Calculated properties

Cr at the Σ3 (112)[1-10] symmetric tilt grain boundary in fcc Cu, one solute atom per 0.63 nm²; PBEsol (remark: only its sign in r2SCAN was checked against measurements); Rice-Wang change in cleavage work per impurity atom (negative when embrittling), impurity at its minimum-energy site on either cleaved surface 0.24 eV
Au at the Σ19 (116) symmetric tilt grain boundary about [11̄0] in bcc Mo, 1 solute atom per 0.61 nm²; r2SCAN (remark: only its sign was checked against measurements); Rice-Wang change in cleavage work per impurity atom (negative when embrittling), impurity at its minimum-energy site on either cleaved surface -1.30 eV; change in ideal work of separation per area, solute in its most stable free-surface site on either side -0.34 J m⁻²